DFT results

Compound  Symmetry  System  Method  Remark  Result
MnFeNi  Cm  -  DFT (PBE)  -  volume 11.0 Å³ per atom
CaF2-type NiSi2  -  -3% uniaxial strain along [001]  DFT (PBE)  without LO-TO splitting  highest zone-center phonon frequency 348 cm⁻¹
MgZnSe2  P4/mmm  +6.75% shear strain between [110] and [001]  MS2  doubtful  density of states within about 0.2 eV of the Fermi level 0.112 states/eV per atom
HfSO5  Pnma  on the lattice of TiSO5  DFT (PBE)  -  mean distance to the nearest neighbour 1.586 Å; mean distance from the Hf site to its 6 nearest neighbours 2.042 Å